First-principles data

crystal; space group; system; method; remark; result; lab value
MgCd2SeTe2; P3m1; neutral Mg vacancy, 24-site supercell, all Δμ = 0 relative to the elemental phases; PET-OMat-S+D3(BJ) (machine-learned potential); -; ΔEf 3.8 eV; -
Pd2GeSi(100); Pmn21; slab thickness = 6.9 Å; GGA-PBE; -; DOS within ~0.2 eV of EF 0.359 states/eV per atom; -
TaWC2; C2/m; (010) surface, 6.2 Å film; GGA-PBE; doubtful: it includes the strain energy of another functional's geometry; surface formation energy 2.8 J m⁻²; -
CsRb3H4; Pm-3m; -; GGA-PBEsol; -; a-axis length 6.027 angstrom; -
IrPtSi2(010); P21/m; slab thickness = 5.4 Å; GGA-PBE; -; DOS within ~0.2 eV of EF 0.437 states/eV per atom; -
AlF3; Pm-3m; neutral Al vacancy, 32-atom cell; vdW-DF-C09; -; "net spin magnetic moment per cell 3 Bohr magnetons; largest on-site spin moment 0.439 Bohr magnetons"; -
GeSb2Se4; R3m; sheet, 1-layer-thick film; r²SCAN+rVV10; doubtful; E_vac − E_VBM 5.8 eV; -
Ti2N2O(010); Cmc21; slab thickness = 6.1 Å; GGA-PBE; -; theoretical minimum direct band gap 2.093 eV; -
NbMoS4; P-6m2; Ta substitutional on Nb, biaxial ε∥ = +3% on (0001), doping level 1/4; r²SCAN+D3(BJ)+SOC; -; ΔE_sub -0.1 eV; -
Ga3AlO6; R3; neutral O vacancy (site 2 of 2), supercell size: 40 atoms; r²SCAN; -; "mean radial shift ⟨Δr⟩ of the defect's first neighbours (negative if inward) -0.066 angstrom; largest displacement magnitude among host-lattice atoms 0.468 angstrom"; -
CoNi2Si6; I4/mmm; -; r²SCAN; -; DOS within ~0.2 eV of EF 0.126 states/eV per atom; -
Ta2NbC3; P-3m1; -; GGA-PBE; -; "elastic modulus C33 543.0 GPa; elastic modulus C44 246.5 GPa"; -
HfTiSi2; P21/m; (010) surface, 5.5 Å film; MACE-MPA-0 (machine-learned potential); -; surface formation energy 1.8 J m⁻²; -
BaSrZrTiO6; F-43m; -; GGA-PBE; -; "harmonic mean of the directional hole effective masses 1.324 m₀; G_Hill 93.97 GPa; modulus of elasticity (Hill average) 235.2 GPa; maximum phonon frequency at Γ (simulation cell) 773.7 cm^-1; Poisson's ratio (Voigt–Reuss–Hill average) 0.251; vL (polycrystal) 7.156 km/s"; -
ZrSeS2; Pm; -; PET-OMAD-S+D3(BJ) (machine-learned potential); without LO-TO splitting; highest Γ-point phonon frequency 506 cm^-1; -
Ga4AlP4As; R3m; -; SevenNet-l3i5 (machine-learned potential); -; "elastic modulus C44 32.85 GPa; Poisson's ratio (Voigt–Reuss–Hill average) 0.276; HV (empirical estimate) 5.694 GPa; vL (polycrystal) 5.564 km/s; polycrystalline shear wave velocity 3.097 km/s; Debye temperature (elastic) 370.3 K"; -
Hf4ZrC5; R-3m; -; GGA-PBEsol; -; DOS within ~0.4 eV of EF 0.154 states/eV per atom; -
Ge2Sb2Te5; Cm; -; GGA-PBEsol; -; "a-axis length 13.32 angstrom; lattice parameter b 5.996 angstrom; length of lattice vector c 9.414 angstrom; ρ_calc 6.380 g/cc; mean nearest-neighbour distance 2.845 angstrom; lattice angle β of the conventional cell 134.7 °"; Ge2Sb2Te5 (trigonal, P-3m1): density = 6.441 g/cm³ (X-ray density)
Cs2Y2Hg2Se5S; Amm2; -; vdW-DF-cx; -; "harmonic mean of the directional hole effective masses 0.465 m₀; ΔE_mix vs. Cmcm CsYHgSe3 and Cmcm CsYHgS3 -1.542 meV per atom"; -
HfTiS2Se2; P-3m1; -; r²SCAN+rVV10; -; DOS within ~0.4 eV of EF 0.192 states/eV per atom; -
rutile SnO2; P42/mnm; (001) surface, 8.0 Å film; GGA-PBEsol; -; surface formation energy 2.1 J m⁻²; -
Sr5Si3; I4/mcm; neutral Si vacancy (8-fold site), 32-atom cell, Si-rich; PET-MAD-S 1.6 (machine-learned potential); -; ΔEf 1.7 eV; -
CdTeMoO6; P-421m; sheet, 2 ML; r²SCAN+D3(BJ); -; electron effective mass m* 1.10 m₀; -
NbMo3CN3; P3m1; -; GGA-PBEsol; -; "a-axis length 2.872 angstrom; length of lattice vector c 11.36 angstrom"; -